First-principles data

InWN3 (space group R-3m) by DFT (r2SCAN) => magnetic moment 0.00 μB per atom
Ti2GaSi (space group P4/mbm) by DFT (r2SCAN) => magnetic moment 0.00 μB per atom
MgSnSb2 (space group Pna21) by r2SCAN+rVV10 => magnetic moment 0.00 μB per atom
Ge2SiP4 (space group R-3) by r2SCAN+rVV10 => magnetic moment 0.00 μB per atom
BiMnO3 (space group R3) by r2SCAN+U => magnetic moment 0.80 μB per atom; vs observed: BiMnO3 (phase not stated): saturation moment per atom 0.72 μB (polycrystal, bulk)
Ti6MnGe (space group Pmma) by DFT (r2SCAN) => magnetic moment 0.00 μB per atom
WFeSi2 (space group P21) by DFT (r2SCAN) (remark: the magnetic order is undecided) => magnetic moment 0.22 μB per atom
SrAgAuGe (space group I4/mmm) by DFT (r2SCAN) => magnetic moment 0.00 μB per atom
LiV2C21S4 (space group P1) by DFT (r2SCAN) (remark: the magnetic order is undecided) => magnetic moment 0.10 μB per atom
Mn3RhH (space group P63/mmc) by DFT (r2SCAN) => magnetic moment 0.00 μB per atom
Sn3SbAs (space group R-3m) by r2SCAN+rVV10 => magnetic moment 0.00 μB per atom
Li11RhGa4 (space group P-43m) by DFT (r2SCAN) => magnetic moment 0.00 μB per atom
Mn5Pd2Au (space group P4/mmm) by DFT (r2SCAN) => magnetic moment 0.00 μB per atom
TlH3Br4 (space group R-3c) by r2SCAN+rVV10 => magnetic moment 0.00 μB per atom
Y2Mg4C3Se (space group P-3m1) by DFT (r2SCAN) => magnetic moment 0.00 μB per atom
Zr3Nb2Sn2Si (space group Cmcm) by DFT (r2SCAN) => magnetic moment 0.00 μB per atom